Simulation summary

crystal  space group  functional  result
NbRh2  Fd-3m  HSE12  computed energy band gap 0.00 eV
Ti6Al3CN2  Cm  r2SCAN+D3(BJ)  E$_{f}$ -1.15 eV atom⁻¹